DFT results

* CrB-type ScSi(110) slab, Sc-terminated, with Si beneath: r2SCAN meta-GGA vertical relaxation of surface scandium (negative towards the centre of the slab) -0.27 Å
* Co5Sn7 (space group I4mm), (101) surface, ending in 2 Sn over Co: r2SCAN meta-GGA mean surface energy γ 0.94 J m⁻², average isotropic surface stress (positive = tensile) 0.6 N/m
* SrCuSbOSe₂ (space group #11), substitutional F impurity at the O site: r2SCAN with HSE06 band edges ZPL energy for hole capture by the 0 charge state 1.16 eV, Franck–Condon shift for hole capture at charge 0 0.39 eV, avg. phonon energy (h⁺ capture at q = 0) 16 meV, lower bound on the Huang–Rhys factor S for hole capture in charge state 0 24.0, classical hole capture barrier (q = 0) 0.38 eV, E_em (radiative h⁺ capture, initial charge 0) 0.77 eV
* Sc₄Pd₂AuZn(0001) slab (space group #166), Au-terminated, with Sc beneath: r2SCAN meta-GGA work function 3.79 eV
* Sc₁₁Si₁₀(101) slab (space group #139), Si-terminated, with 4 Sc beneath: r2SCAN meta-GGA work function 3.66 eV
* ZnGa₄As₄S (space group #160), H interstitial: HSE06 hybrid DFT E(-/+) - E_VBM 0.84 eV, E_CBM - E(-/+) 0.58 eV
* HfCr₂(100) slab (space group #227), terminated by half a layer of Cr, with Hf beneath: r2SCAN meta-GGA vertical relaxation of surface chromium (negative towards the centre of the slab) 0.04 Å
* wurtzite ZnO (space group P63mc), Na on Zn's site next to S on O's site: HSE06 hybrid DFT metastable E(3+/4+) - E_VBM 0.18 eV, metastable E_CBM - E(3+/4+) 2.35 eV, metastable E(2+/3+) - E_VBM 1.31 eV, metastable E_CBM - E(2+/3+) 1.22 eV, metastable E(+/2+) - E_VBM 0.28 eV, metastable E_CBM - E(+/2+) 2.25 eV
* olivine Tm₂ZnS₄(110) slab, terminated by 2 S, with ZnS₂ beneath, from the bulk band edges: HSE06 hybrid DFT (remark: 4f levels left out) ionization energy 7.11 eV
* NiPd₂Te₂ (space group #72), dilute limit of Ga doping: r2SCAN meta-GGA (remark: it replaces Te; with a chemical potential of -0.4 eV for the replaced atom) solution enthalpy referenced to the pure solute element -0.74 eV
* Ag₂BeSiSe₄ (space group #82), substitutional Al impurity at the Be site: DD-RSH-CAM E(0/+) - E_VBM 2.87 eV, E_CBM - E(0/+) 0.03 eV
* Hf₃O₃N₂ (space group #63), vacant N site: r2SCAN with HSE06 band edges (remark: further charges may be stable) E(2+/3+) - E_VBM 1.51 eV, E_CBM - E(2+/3+) 3.06 eV, E(+/2+) - E_VBM 2.04 eV, E_CBM - E(+/2+) 2.54 eV, E(0/+) - E_VBM 3.89 eV, E_CBM - E(0/+) 0.69 eV